Computed values

crystal, space group, system, theory, remark, largest atomic spin magnetic moment [Bohr magnetons]
PbMn2SeTe2, P3m1, -, MS2, not the ground state, 4.448
MgMnMo2O8, P2, +0.5% biaxial strain in the (010) plane, mBJ, -, 4.450